DFT results

Compound & System & Method & Remark & Ir 6s component of the MO hosting the attached electron after geometry relaxation of the anion [%] & Ir 5d component of the MO hosting the attached electron after geometry relaxation of the anion [%] & O 2p component of the MO hosting the attached electron after geometry relaxation of the anion [%] & Fraction of the relaxed anion's excess-electron orbital outside the occupied free-atom shells [%] & rms radius of the anion orbital holding the extra electron after geometry relaxation [Å] \\
\hline
gaseous Ir(OH) & name: hydroxoiridium & ωB97M-V//ωB97X-D3(BJ) & a ground state's spin is unsure & 42 & 21 & 16 & 19 & 2.0 \\